Simulation summary

Within optB88-vdW//rev-vdW-DF2, the bond-breaking step CH3OH* → CH3O* + H* on fluorine-precovered molybdenum (110), 10.7 F nm⁻² (1.12 nm² cell) (remark: the same calculation in rev-vdW-DF2 missed its lab check on clean surfaces' barriers; the layer rearranges into a lower form than its reference; the layer has a lower arrangement that the search missed; the barrier may be too high, as the path starts above the reactants' lowest state; counts from the reactant's rearranged layer; the top may be too high, as its layer is in a higher form than the reactant's) is found to have an activation barrier from the adsorbed reactant of 0.81 eV.

CH3C(O)CHCHCHCH(a) → CH3C(O)CHCHCHC(a) + H(a) on the Ru(0001) facet was studied in optB88-vdW//rev-vdW-DF2 (remark: the same calculation in rev-vdW-DF2 missed its lab check), where its activation barrier from the adsorbed reactant equals 0.31 eV.

Within RPBE//rev-vdW-DF2, the surface reaction CHC_ads → CH_ads + C_ads over Rh(111) is found to have an activation barrier from the adsorbed reactant of 0.87 eV.

HCN* → CH* + N* on the Al-terminated RuAl(100) surface was studied in rev-vdW-DF2 (remark: this method missed its lab check), where its activation barrier from the adsorbed reactant equals 1.62 eV and its energy of the transition state relative to the gas-phase reactant equals 0.08 eV.

the reaction Ni(CH2CHCH2)(Cp)* → Ni(CH2CHCH2)* + (Cp)* on Ni/Si-terminated NiSi(111) was studied in r²SCAN+rVV10//rev-vdW-DF2 (remark: the same calculation in rev-vdW-DF2 missed its lab check; DFT didn't follow the whole path), where its activation barrier from the adsorbed reactant equals 0.40 eV and its energy of the transition state relative to the gas-phase reactant equals -1.75 eV.

Within r²SCAN+rVV10//rev-vdW-DF2, the reaction CH* → C* + H* on Mo/Si-terminated tetragonal MoSi2(110) (remark: the same calculation in rev-vdW-DF2 missed its lab check) is found to have an activation barrier from the adsorbed reactant of 1.81 eV.

Within rev-vdW-DF2, the reaction MoO2I* → MoO2* + I* on Si-terminated Mo3Si(110) (remark: this method missed its lab check; the saddle is mainly another motion than the bond's breaking) is found to have an activation barrier from the adsorbed reactant of 0.44 eV.

SiCl2SiCl3* → SiCl3* + SiCl2* on Si-terminated C54-TiSi2(111) was studied in optB88-vdW//rev-vdW-DF2 (remark: the same calculation in rev-vdW-DF2 missed its lab check), where its activation barrier from the adsorbed reactant equals 0.57 eV.